First-principles data

At the transition-state theory on r2SCAN+rVV10 level, PCl3 adsorbed on Ge(100)-(2×1), with one H on each dimer atom (1.28 nm² cell, gas at 10 Pa) (remark: not checked against measurements) shows a log10(θ) at adsorption-desorption equilibrium for the intact molecule, 250 °C, reactions ignored of -9.7.
At the ωB97M-V//r2SCAN+rVV10 level, CF2 adsorbed on fluorinated wurtzite ZnO(10-10), with 11.9 F per nm² (coverage 0.75 per nm², intact) (remark: not checked against measurements; the surface is metastable, as it has a lower form; at best metastable, as a reacted form is lower in r2SCAN+rVV10; a bond of the surface opens) shows an adsorption energy (negative if bound) of -1.72 eV.
At the r2SCAN level, polar Pca2₁ ZrO$_{2}$ containing Sm on 6.25% of cation sites together with compensating O-site vacancies on 1.56% of O sites (fully relaxed, one Zr$_{30}$Sm$_{2}$O$_{63}$ special quasirandom structure (SQS), single-domain, x_1 along the long axis and x_3 along P, with P referenced to fluorite) (remark: not checked against measurements) shows a 33 component of the piezoelectric stress tensor e of -1.47 C m⁻², a 31 component of the piezoelectric stress tensor e of -1.69 C m⁻², a 32 component of the piezoelectric stress tensor e of -1.85 C m⁻², a 15 component of the piezoelectric stress tensor e of -0.27 C m⁻² and a 24 component of the piezoelectric stress tensor e of 0.70 C m⁻².
According to HSE06 on r2SCAN geometries, an O atom (neighbours Ga at 1.87 Å (which has 5 O), In at 2.05 Å (5 O), In at 2.14 Å (6 O); 1.94 Å from the defect) at an O vacancy (charge +2; the missing O was bonded to 3 In; nearest metals In at 2.3 Å, In at 2.5 Å, In at 2.7 Å, In at 3.2 Å and Ga at 3.5 Å) in a-InGaZnO$_{4}$ (cooling rate 270 K/ps) (remark: such values missed their lab check; a learned potential made the glass) has a nuclear quadrupole coupling constant C_Q of ¹⁷O of -4.92 MHz and an asymmetry η$_{Q}$ of the quadrupole coupling tensor of 0.76.
According to rev-vdW-DF2, the reaction Ru(C2H5)Cp(CO)2* + O* → Ru(cyclo[CCHCHCHCH])(C2H5)(CO)2* + OH* on Ru(10-11) has a C-H separation at the saddle point for the dissociating bond of 1.42 Å, a TS H···O distance (bond formation) of 1.32 Å, a modulus of the imaginary harmonic frequency of the transition structure on a rigid slab of 1563 1/cm, a Q$_{ads}$^TS (Bader, net) of -2.05 e and a ZPE difference between transition state and initial state of -0.22 eV.
According to LAK on r2SCAN geometries, an In atom (bonded to 7 O; 3.68 Å from the defect) at an O vacancy holding one H (charge -1; as H on metal; the missing O was bonded to 2 In and 2 Zn; nearest metals Ga at 1.6 Å, In at 1.6 Å, Zn at 2.1 Å, Ga at 3.2 Å and Zn at 3.4 Å) in amorphous indium gallium zinc oxide with an atomic ratio of In:Ga:Zn = 3:1:1 (remark: such values missed their lab check, which had only other elements; a learned potential made the glass; it may ionize in a larger cell; metals trap two of the electrons, and in HSE06 such forms are almost never as stable as charge +1; the sign means little, as η is near 1) has a C_Q (e²qQ/h) of ¹¹⁵In of -182 MHz.
According to binary-encounter-Bethe (BEB) theory on Hartree-Fock orbitals with an ωB97M-V threshold, gaseous Ta(NMe2)3 (name: tris(dimethylamido)tantalum) (remark: not checked against measurements; Hartree-Fock's electronic state may differ from DFT's) has a total ionisation cross section σ$_{ion}$ for 8 eV electrons of 2.09 Å², a total ionisation cross section σ$_{ion}$ for 10 eV electrons of 3.32 Å², a total ionisation cross section σ$_{ion}$ for 12 eV electrons of 4.90 Å², a total ionisation cross section σ$_{ion}$ for 15 eV electrons of 7.42 Å², a total ionisation cross section σ$_{ion}$ for 20 eV electrons of 13.1 Å² and a total ionisation cross section σ$_{ion}$ for 30 eV electrons of 21.6 Å².
According to r2SCAN, an additional O atom in a-TiSi (in one cell, at the most stable site, with nearby atoms Ti 2.02, Ti 2.03, Ti 2.10, Ti 2.17, Ti 2.23 Å away) (remark: a learned potential made the glass) has a lowest of the three local vibrational mode (LVM) frequencies of O in the frozen host of 341 1/cm, an O local vibrational mode (LVM) frequency (middle of three, fixed host) of 432 1/cm and a vibration frequency of the stiffest of the three oxygen modes in a static host of 459 1/cm.